chalcopyrite ZnSnAs₂, uniaxial strain ε = -2.4% along [001] | PBEsol+U | energy relative to the unstrained cell: 2.640 meV/atom | uniaxial stress, positive in tension: -1.376 GPa
trigonal In₇Sn₂ (space group #162), biaxially strained by +0.8% in the (11-20) plane | HSE12s | energy relative to the unstrained cell: 0.707 meV/atom | mean in-plane stress, positive in tension: 0.567 GPa
rhombohedral MgCd₄Te₅ (space group #160), uniaxial strain ε = +2.25% along [1-100] | DFT-r2SCAN | energy relative to the unstrained cell: 2.194 meV/atom | uniaxial stress, positive in tension: 0.907 GPa
tetragonal MgBe₂ZnS₄ (space group #111), biaxially strained by -1% in the (001) plane | rSCAN | energy relative to the unstrained cell: 1.361 meV/atom | mean in-plane stress, positive in tension: -1.185 GPa
wurtzite InSb (space group #186), [1-100], [0001] shear strain component = +5.4% | DFT-r2SCAN | energy relative to the unstrained cell: 5.614 meV/atom | shear stress: 0.954 GPa
Cs2KRbPt2C4 (space group Cm), -2% biaxial strain in the (010) plane | DFT-PBEsol | energy relative to the unstrained cell: 12.19 meV/atom | mean in-plane stress, positive in tension: -3.808 GPa
tetragonal SnGeS₄ (space group #82), +4.5% equibiaxial strain in (100), other strain components zero | DFT-r2SCAN | energy relative to the unstrained cell: 16.52 meV/atom | mean in-plane stress, positive in tension: 2.020 GPa
scheelite CaWO₄, uniaxial strain ε = +3% along [001] | DFT-r2SCAN | energy relative to the unstrained cell: 3.836 meV/atom | uniaxial stress, positive in tension: 3.070 GPa